First-principles data

r2SCAN+rVV10 with HSE06 band edges gives tetragonal Cu₂CdSiTe₄(110) covered by rhombohedral Bi₂Se₃(0001) a hole barrier from Bi₂Se₃ into Cu₂CdSiTe₄ of -0.73 eV.
r2SCAN+rVV10 with HSE06 band edges predicts that P-3m1 HfS2(0001) on C2/m Lu2Si2O7(010) has a hole barrier from HfS₂ into Lu₂Si₂O₇ of -0.27 eV and an electron barrier from Lu₂Si₂O₇ into HfS₂ of -5.15 eV.
r2SCAN+rVV10 with HSE06 band edges predicts that orthorhombic Ca₃SiO(001) covered by tetragonal MgF₂(110) has a hole barrier from MgF₂ into Ca₃SiO of -8.18 eV and an electron barrier from Ca₃SiO into MgF₂ of 0.90 eV.
r2SCAN+rVV10 with HSE06 band edges predicts that rhombohedral RbHoSe₂(101̄4) covered by cubic LuNiSb(110) (remark: 4f levels left out) has a hole barrier from LuNiSb into RbHoSe₂ of 1.74 eV and an electron barrier from RbHoSe₂ into LuNiSb of -0.48 eV.
r2SCAN+rVV10 with HSE06 band edges predicts that tetragonal AgLaOS(001) covered by tetragonal Cu₂CdSiTe₄(001) has a hole barrier from Cu₂CdSiTe₄ into AgLaOS of 0.24 eV and an electron barrier from AgLaOS into Cu₂CdSiTe₄ of -1.01 eV.
r2SCAN+rVV10 with HSE06 band edges gives cubic CaO(100) covered by monoclinic LaNbO₄(110) a hole barrier from LaNbO₄ into CaO of -0.80 eV and an electron barrier from CaO into LaNbO₄ of -0.85 eV.
r2SCAN+rVV10 with HSE06 band edges predicts that α-NaFeO2-type KBiS₂(112̄0) covered by cubic CaO(100) has a hole barrier from CaO into KBiS₂ of -0.22 eV.
HSE06 predicts that chalcopyrite MgGeAs₂(001) covered by cubic InAs(100) (remark: not checked against measurements) has a hole barrier from InAs into MgGeAs₂ of 0.16 eV and an electron barrier from MgGeAs₂ into InAs of -1.07 eV.
r2SCAN+rVV10 with HSE06 band edges predicts that Pnna GeAsSe(001) on P-421m BaS3(001) has a hole barrier from GeAsSe into BaS₃ of 0.61 eV and an electron barrier from BaS₃ into GeAsSe of 0.44 eV.
r2SCAN+rVV10 with HSE06 band edges predicts that cubic InSb(110) covered by tetragonal ZnSiAs₂(110) has a hole barrier from ZnSiAs₂ into InSb of -0.42 eV and an electron barrier from InSb into ZnSiAs₂ of 1.18 eV.
r2SCAN+rVV10 with HSE06 band edges gives cuprite Cu₂O(110) covered by cubic NbRuSb(110) a hole barrier from NbRuSb into Cu₂O of 1.10 eV and an electron barrier from Cu₂O into NbRuSb of 0.14 eV.
r2SCAN+rVV10 with HSE06 band edges predicts that rhombohedral SmSI(0001) covered by cubic PbTiO₃(100) (remark: 4f levels left out) has a hole barrier from PbTiO₃ into SmSI of 1.20 eV and an electron barrier from SmSI into PbTiO₃ of 0.73 eV.